First-principles data

crystal, space group, case, functional, remark, result, observed
monoclinic Cs2CaMn2Te4, C2/m, +1.6% biaxial strain in the (010) plane, DFT (r2SCAN), -, max. atomic spin moment ms 4.319 μ_B; ΔE vs. the undeformed cell 2.197 meV per atom; ⟨σ∥⟩ (tension positive) 0.619 GPa, -
monoclinic Pb3Hg2S5, C2/m, -, hybrid DFT (HSE06), -, Hg-site bond length averaged over the 6 nearest neighbours 2.891 Å, -
orthorhombic HfCoGe, Pnma, +1.2% biaxial strain in the (001) plane, DFT-PBEsol, "doubtful: the average over energy may be far from the value at the Fermi level itself, and can even change the other way", DOS within ~0.4 eV of EF 0.700 states/eV per atom, -
hexagonal Ca5Ir3S12, P-62m, +0.8% uniaxial strain along [1-100], hybrid DFT (HSE06), -, calculated Eg 0.00 eV, -
Cr5Fe, Cmmm, -, EV93, -, DOS within ~0.2 eV of EF 0.885 states/eV per atom; spin polarization around the Fermi energy 21.95 %; max. atomic spin moment ms 2.182 μ_B, -
tetragonal RuCu3Ga5, I-4m2, -, WC, -, DOS within ~0.2 eV of EF 0.443 states/eV per atom, -
tetragonal Au2CuBi, P4/mmm, -, DFT-PBEsol, without LO-TO splitting, ω_max(Γ) 160 cm⁻¹, -
trigonal Hf2NbS3Te3, P3m1, -, r2SCAN+D3(BJ), -, unit cell dimension a 3.680 Å; lattice constant c 19.14 Å; density 6.870 g cm⁻³; nearest-neighbor distance averaged over all atoms 2.665 Å; min. Nb–1NN distance 2.507 Å; longest Nb–neighbour distance in the first coordination sphere 2.507 Å, -
hexagonal ScTa5, P-62m, at 1 GPa, optPBE-vdW, -, atomic volume 19.2 Å³ per atom, -
rhombohedral CdH12TeO9, R3, -, DFT-PBEsol, -, formation energy per atom -1.14 eV atom⁻¹, -
YbMnSb2, P4/nmm, spins up-up-down-down, rVV10+SOC, 4f moments left out, net spin moment 0.00 μB per atom, -
rhombohedral W4Cr9, R-3m, -2.4% biaxial strain in the (0001) plane, hybrid DFT (HSE06), -, calculated Eg 0.00 eV, -
rhombohedral RbYIn2I6, R3, -, r2SCAN-L, -, directionally averaged hole effective mass (harmonic mean) 0.969 m₀, -
cubic LiPtSn, F-43m, -, r2SCAN+rVV10, -, atomic volume 19.2 Å³ per atom, -
Pb2H7NS, Cc, -, rVV10, -, electron effective mass m* 0.34 m₀, -
monoclinic La4CoAg2, C2/m, at 8 GPa, DFT-PBEsol, -, unit cell dimension a 11.06 Å; cell length b 4.920 Å; lattice constant c 6.216 Å; density 8.773 g cm⁻³; nearest-neighbor distance averaged over all atoms 2.628 Å; min. Co–1NN distance 2.521 Å, -
CO2, Pa-3, -, HSE06+D3, -, unit cell dimension a 5.663 Å; density 1.609 g cm⁻³; nearest-neighbor distance averaged over all atoms 1.162 Å; shortest interatomic distance involving C 1.162 Å, "a = 5.63 Å (pyrite type, solid), density = 1.568 g/cm³ (solid, solid)"
Nb2VCr, P4/mmm, on the lattice of Nb2VMo, hybrid DFT (HSE06), -, DOS within ~0.2 eV of EF 1.132 states/eV per atom; average electron speed at the Fermi level 4.567 10⁵ m/s, -
Ga2B5N6P, R3m, +1% biaxial strain in the (0001) plane, DFT (r2SCAN), -, out-of-plane strain ε⊥ for the (0001) orientation -0.302 %, -
CsCl-type VRu, -, -, DFT (r2SCAN), -, DOS within ~0.2 eV of EF 1.558 states/eV per atom; average electron speed at the Fermi level 3.195 10⁵ m/s; Voigt–Reuss–Hill shear modulus 87.64 GPa; polycrystalline Young's modulus (Hill) 237.4 GPa; stiffness matrix element C11 362.3 GPa; stiffness matrix element C12 226.3 GPa, -
Mo3RuIrPt, Amm2, -, DFT (r2SCAN), -, DOS within ~0.4 eV of EF 0.756 states/eV per atom, -
monoclinic ordered MgPbP1.5As0.5, C2, -, DFT-PBEsol, -, bulk modulus 51 GPa, -
Ba2PH, P4/nmm, -, DFT (r2SCAN), -, stiffness matrix element C13 15.49 GPa; stiffness matrix element C33 97.91 GPa; stiffness matrix element C44 11.22 GPa; Poisson's ratio (Hill) 0.346, -
SrPb2Hf3O9, Cmmm, -, DFT-PBEsol, -, atomic volume 13.9 Å³ per atom, -